Simulation summary

formula & symmetry & method & result \\
\hline
Mg3In2AlP3Se3 & Pmn21 & HSE06 hybrid DFT & calculated minimum direct energy gap 2.62 eV \\
NbTeSeI2 & P1, no. 1 & r²SCAN+D4 & net spin moment 0.0 μ_B/atom \\